crystal & space group & functional & volume per atom [Å^3/atom] \\
\hline
Hf4In2BN & P-3m1 & DFT-r2SCAN & 17.8 \\